First-principles data

With HSE06, we obtain for the (001) surface of Sc4O5 in #87 (6.5 Å film) a work function of 1.6 eV.